formula  space group  system  functional  surface energy [J/m²]
orthorhombic Ag4Al4Y3(0 1 1) surface  Immm  -  r2SCAN meta-GGA  1.3
tetragonal CoPPd(1 0 2) surface  P4/nmm  treated as non-magnetic  r2SCAN meta-GGA  1.6
monoclinic AlGaTe3(1 3 -3) surface  Cc  -  r²SCAN+rVV10  0.5
hexagonal B4W(10-12) surface  P63/mmc  -  r2SCAN meta-GGA  3.4